amorphous In-Zn oxide (In:Zn = 1:5), Zn atom (bonded to 4 O; to 5 O without the defect; 3.79 Å from the defect) at interstitial H (charge -1; as a hydroxyl; nearest metals Zn at 2.5 Å, Zn at 2.5 Å, Zn at 2.5 Å, Zn at 2.6 Å and Zn at 3.1 Å) by LAK on r2SCAN geometries (remark: such values missed their lab check; a learned potential made the glass; it may ionize in a larger cell; metals trap two of the electrons, and in HSE06 such forms are almost never as stable as charge +1) -> zinc-67 quadrupolar coupling C_Q -22.8 MHz
amorphous In-Zn oxide (In:Zn = 1:2), Zn atom (bonded to 4 O at 1.93 to 2.13 Å), defect-free, quenched sample 6 by r2SCAN with semicore states (remark: such values missed their lab check; a learned potential made the glass) -> zinc-67 quadrupolar coupling C_Q 19.8 MHz